Simulation summary

At the N12 level, tetragonal Ti-Al-Cu compound Ti₂AlCu (space group P4/mmm) (same cell size and shape as Ti₂AlAg) shows a density of states within about 0.2 eV of the Fermi level of 1.331 states/eV per atom, a mean Fermi velocity of 2.737 10⁵ m/s and a largest spin moment on one atom of 0.000 μB.
At the PET-OMat-S (machine-learned potential) level, YTiN2 (space group R-3m) (on the lattice of YHfN2) shows a lowest optical phonon at the zone centre (negative if imaginary) of 115.4 cm⁻¹.
According to DFT (PBEsol), rhombohedral In₇As₄Sb₃ (space group R3m) has a shear modulus (Hill average) of 22.16 GPa, a Young's modulus (Hill average) of 57.73 GPa, an elastic constant C11 of 81.77 GPa, an elastic constant C12 of 34.92 GPa, an elastic constant C13 of 29.06 GPa and an elastic constant C33 of 89.63 GPa.
According to MS-B86bl, Ta2Ru (space group P-3m1) (remark: doubtful: it includes the strain energy of another functional's geometry) has an energy of formation of -0.32 eV per atom.
According to DFT (PBEsol), tetragonal Co-Cu-Sn compound CoCuSn₂ (space group I-4m2) has a net moment of 0.21 μB per atom.
At the DFT (PBEsol) level, tetragonal Ru-Cu-Al compound Ru₂CuAl (space group P4mm) shows a lowest optical phonon at the zone centre (negative if imaginary) of 158.7 cm⁻¹, a resistivity from phonons at 300 K (in the basal plane) of 34.90 μΩ cm, a resistivity from phonons at 300 K (along c) of 61.90 μΩ cm, an electron-phonon coupling constant λ of 0.337 and an electrons' mean free path at 300 K of 7.119 nm.
At the PET-OMat-S (machine-learned potential) level, rhombohedral Cd₆ZnSe₇ (cadmium zinc selenide) (space group R3m) shows a volume of 29.0 Å³ per atom.
At the DFT-LDA level, Ta2V3Co (space group R-3m) shows a calculated band gap of 0.00 eV.
According to HSE06 hybrid DFT, tetragonal Cu₂ZnBr₄ (copper zinc bromide) (space group P-42m) (external pressure of 1.5 GPa) has a lowest optical phonon at the zone centre (negative if imaginary) of 45.98 cm⁻¹.
At the DFT (PBEsol) level, rhombohedral Ni-Ag compound Ni₂Ag₃ (space group R-3m) shows a density of states within about 0.2 eV of the Fermi level of 0.805 states/eV per atom, a spin polarisation near the Fermi level of -32.30 %, a shear modulus (Hill average) of 52.77 GPa, a Young's modulus (Hill average) of 141.8 GPa, an elastic constant C11 of 245.3 GPa and an elastic constant C12 of 118.0 GPa.
At the DFT (PBEsol) level, Lu3GeSe2 (space group Immm) (on the lattice of Sc3GeSe2) (remark: without LO-TO splitting) shows a top optical phonon of 237 cm⁻¹.
At the DFT (PBEsol) level, BeCdZn2Se4 (space group R3m) shows an energy of formation of -0.62 eV per atom.